DFT results

PBEsol run on OH-terminated α-cristobalite SiO2(101) with 4.9 single Si-OH groups per nm², band of the Hf-O stretch of O bonded to Hf (one mode per cell) at the reacting site after the step O-HfCl3* + O → O-HfOCl2* + Cl (earlier: HfCl4 binds at O-H and loses Cl as HCl), 1.6 nm² surface cell (remark: the product may have lower forms) finished: bond length averaged over the stretching bonds = 1.945 Å